Calculated properties

compound & space group & system & functional & formation enthalpy [eV atom⁻¹] \\
\hline
Co2Ge (dicobalt germanide) & Pnma & nonmagnetic calculation & r2SCAN meta-GGA & 0.08 \\
Fe5Ga3Ge2 & C2/m & - & r2SCAN meta-GGA & 0.07 \\
EuRuIn5 & P4/mmm & - & r2SCAN meta-GGA & -0.37 \\
β-cadmium indium selenide & I-4 & - & r2SCAN+rVV10 & -0.71 \\
Ti3Zn2Ga & Cmmm & - & r2SCAN meta-GGA & -0.37 \\
ordered Cd0.8Zn0.2S & R3m & - & r2SCAN+rVV10 & -0.80 \\
Y5Ga3 & C2/c & - & r2SCAN meta-GGA & -0.60 \\
La3BiTe2 & Cmmm & - & r2SCAN+rVV10 & -1.68 \\